With PBEsol+D3(BJ), we obtain for a (100)-oriented surface of K4AgCl5 in No. 79 (14.3 Å thick layer) (remark: doubtful: it includes the strain energy of another functional's geometry) a surface energy of 0.4 J/m².

With DFT (LDA), we obtain for a (010)-oriented surface of MgBi2O4 in No. 12 (8.4 Å thick layer) (remark: doubtful: it includes the strain energy of another functional's geometry) a surface energy of 1.0 J/m².

With DFT-HSE06, we obtain for a (100)-oriented surface of Zr4RhGa in No. 97 (13.3 Å thick layer) (remark: doubtful: it includes the strain energy of another functional's geometry) a surface energy of 1.9 J/m².

With DFT-PBEsol, we obtain for a (110)-oriented surface of Pd4Cu5 in No. 139 (22.6 Å thick layer) a surface energy of 1.8 J/m².

Calculations on a (11-20)-oriented surface of Mg2Zn3S3Te2 in No. 160 (6.1 Å thick layer) with MS1 (remark: doubtful: it includes the strain energy of another functional's geometry) yield a surface energy of 0.4 J/m².

Calculations on a (110)-oriented surface of La4CSe3 in No. 13 (10.7 Å thick layer) with BLYP (remark: doubtful: it includes the strain energy of another functional's geometry) yield a surface energy of 0.6 J/m².

Calculations on a (110)-oriented surface of SrCaMgAsSb in No. 36 (8.7 Å thick layer) with PBEsol+D3 (remark: doubtful: it includes the strain energy of another functional's geometry) yield a surface energy of 1.0 J/m².

With optB88-vdW, we obtain for a (110)-oriented surface of RuPdP in No. 216 (9.8 Å thick layer) a surface energy of 1.7 J/m².

Calculations on a (311)-oriented surface of iridium (10.4 Å thick layer) with r²SCAN+SOC (remark: doubtful: it includes the strain energy of another functional's geometry) yield a surface energy of 3.1 J/m².

With DFT-PBEsol, we obtain for a (100)-oriented surface of HfZrAg in No. 129 (4.6 Å thick layer) a surface energy of 1.8 J/m².

With HSE12, we obtain for a (11-20)-oriented surface of SrMnTeO6 in No. 149 (5.1 Å thick layer) (remark: doubtful: it includes the strain energy of another functional's geometry) a surface energy of 1.2 J/m².

With rMS-RPBEl, we obtain for a (111)-oriented surface of L1₂-ordered Pd3Ag (6.8 Å thick layer) (remark: doubtful: it includes the strain energy of another functional's geometry) a surface energy of 1.2 J/m².

Calculations on the (100) surface of BaCaZnP2 in Cmc21 (6.3 Å film) with optB88-vdW (remark: doubtful: it includes the strain energy of another functional's geometry) yield a surface energy of 1.0 J/m².

With PET-OMat-S (machine-learned potential), we obtain for a (10-10)-oriented surface of MoPt5 in No. 189 (16.6 Å thick layer) a surface energy of 1.9 J/m².

Calculations on a (100)-oriented surface of D022 TaNi3 in No. 139 (7.2 Å thick layer) with r²SCAN+rVV10 yield a surface energy of 3.4 J/m².

With DFT-HSE06, we obtain for the (010) surface of MnBiS2Cl in Pnma (3.8 Å film) (remark: not the ground state) a surface energy of 0.2 J/m².

With EAM (force field), we obtain for a (110)-oriented surface of Ti3Cu2 in No. 139 (6.5 Å thick layer) a surface energy of 1.5 J/m².

With DFT-r2SCAN, we obtain for a (001)-oriented surface of YPdGe2 in No. 63 (4.3 Å thick layer) a surface energy of 1.1 J/m².

Calculations on the (100) surface of Ti8Si in I4/mmm (4.3 Å film) with WC (remark: doubtful: it includes the strain energy of another functional's geometry) yield a surface energy of 2.3 J/m².

Calculations on a (100)-oriented surface of Zr5Ru in No. 12 (10.2 Å thick layer) with PET-OMat-S (machine-learned potential) yield a surface energy of 1.4 J/m².

Calculations on a (11-20)-oriented surface of In4GaAs3Sb2 in No. 160 (6.6 Å thick layer) with HSE12+SOC (remark: doubtful: it includes the strain energy of another functional's geometry) yield a surface energy of 0.5 J/m².

Calculations on a (110)-oriented surface of Zr4Ta2C5 in No. 12 (9.3 Å thick layer) with BLYP (remark: doubtful: it includes the strain energy of another functional's geometry) yield a surface energy of 2.1 J/m².

Calculations on a (110)-oriented surface of ScIrCoGa in No. 216 (10.7 Å thick layer) with DFT-r2SCAN (remark: doubtful) yield a surface energy of 1.7 J/m².

Calculations on a (100)-oriented surface of Sr2GaSbP in No. 11 (7.0 Å thick layer) with mBEEF (remark: doubtful: it includes the strain energy of another functional's geometry) yield a surface energy of 0.3 J/m².

With DFT-HSE06, we obtain for a (110)-oriented surface of TiTaMoAl in No. 99 (9.2 Å thick layer) (remark: doubtful: it includes the strain energy of another functional's geometry) a surface energy of 2.5 J/m².

With DFT-PBEsol, we obtain for a (110)-oriented surface of Ti2V2GaS8 in No. 44 (9.7 Å thick layer) a surface energy of 0.4 J/m².

Calculations on the (001) surface of Co3PtNi2 in I41/amd (10.5 Å film) with DFT-r2SCAN yield a surface energy of 2.6 J/m².

Calculations on the (100) surface of MoAlSb in I4mm (6.9 Å film) with SevenNet-0 (machine-learned potential) yield a surface energy of 0.9 J/m².

Calculations on a (110)-oriented surface of LaYAgCu in No. 99 (10.0 Å thick layer) with SevenNet-l3i5 (machine-learned potential) yield a surface energy of 0.5 J/m².

Calculations on the (11-20) surface of Pt3Cu in R-3m (4.1 Å film) with DFT-PBEsol yield a surface energy of 2.4 J/m².

With DFT-PBEsol, we obtain for a (010)-oriented surface of PbSnSSe in No. 11 (8.4 Å thick layer) a surface energy of 0.3 J/m².

Calculations on a (110)-oriented surface of HfTiTaPd in No. 99 (4.6 Å thick layer) with DFT-PBEsol yield a surface energy of 2.1 J/m².